Within r2SCAN on HSE06 geometries, Co on B's site in BN (F-43m) (charge +1, spin 1/2, about Cs symmetry, nucleus: N with 4 B at 1.54 to 1.57 Å, 3.96 Å from the atom with the most spin) is found to have a quadrupolar coupling constant CQ for nitrogen-14 of -0.30 MHz and a net spin within the atom's Voronoi cell of 0.018 electrons.